Calculated properties

With ωB97M-V/SMD//B3LYP-D4 with no outer waters and a literature proton hydration energy, we obtain for the aqueous half-reaction [Ce(OH)3(H2O)4]⁺ + e⁻ ⇌ [Ce(OH)3(H2O)3] + H2O (remark: this method missed its lab check; the method's mean absolute error on like measurements is 0.49 V) a standard-state reduction potential referenced to SHE of 0.63 V.